First-principles data

A neutral Hf-on-Mn antisite in cubic HfMnF₆ [Fm3̄m, No. 225] (32-atom cell, from the pure elements) was studied in HSE06 (remark: doubtful: it includes the strain energy of another functional's geometry), where its ΔEf equals 2.53 eV. Within rev-vdW-DF2, a neutral N vacancy (next to 2 Ta and 2 Zr) in ZrTa2N4 [Cmcm] (42-atom cell, from the pure elements) (remark: doubtful: it includes the strain energy of another functional's geometry) is found to have a ΔEf of 3.27 eV. Within r2SCAN, a neutral Ti-on-Nb antisite in cubic NbTiF₆ [Fm3̄m, No. 225] (32-atom cell, from the pure elements) is found to have a ΔEf of -2.68 eV. A neutral missing As atom (next to 2 Al and 2 In) in orthorhombic AlGa₂InAs₄ [Pmm2, No. 25] (32-atom cell, from the pure elements) was studied in PBEsol, where its ΔEf equals 2.69 eV. A neutral Ga-on-Sc antisite (8-fold site) in rhombohedral GaCu₂PdSc₄ [R3̄m, No. 166] (32-atom cell, from the pure elements) was studied in r2SCAN, where its ΔEf equals 0.85 eV. A neutral native In interstitial in rhombohedral InSc₂N [R3̄m, No. 166] (28-atom cell, from the pure elements) was studied in r2SCAN, where its ΔEf equals 3.10 eV. Within PBEsol, a neutral missing Nb atom in hexagonal PtNbGe [P6̄m2, No. 187] (36-atom cell, from the pure elements) is found to have a ΔEf of 0.74 eV. A neutral Pt-on-Ni antisite (site 1 of 2) in orthorhombic NiPdPtFe [Amm2, No. 38] (32-atom cell, from the pure elements) was studied in PBEsol, where its ΔEf equals -0.07 eV.